First-principles data

With r2SCAN, we obtain for an O atom (bonded to 2 In, 1 Ga and 1 Zn; 3.19 Å from the defect) at an O vacancy holding one H (charge -1; as H on metal; the missing O was bonded to 3 In and 1 Zn; nearest metals Zn at 1.5 Å, Zn at 1.7 Å, Zn at 1.8 Å, Zn at 2.4 Å and Zn at 3.2 Å) in InGaZnO4 in the amorphous phase (remark: not checked against measurements; a learned potential made the glass; metals trap two of the electrons, and in HSE06 such forms are almost never as stable as charge +1; includes a lasting rearrangement of the glass; without the cell's charged background, about 0.2 eV higher per unit of positive charge; with the core hole its sign may differ) an initial-state oxygen 1s core-electron binding energy minus its mean value in the film without defects of 0.18 eV and an O 1s binding energy shift in the initial-state approximation, relative to the same atom without the defect of -0.06 eV.